formula, system, method, remark, ¹⁷O NMR quadrupolar coupling parameter C_Q [MHz]
amorphous InGaZnO4 of low density (5.53 g/cm³), "O atom (bonded to 3 In and 1 Zn; 3.78 Å from the defect) at an O vacancy (charge +2; the missing O was bonded to 3 In and 1 Zn; nearest metals In at 2.2 Å, In at 2.4 Å, In at 2.8 Å, In at 3.3 Å and Zn at 3.5 Å)", HSE06 on r2SCAN geometries, such values missed their lab check; a learned potential made the glass; includes a lasting rearrangement of the glass, 2.70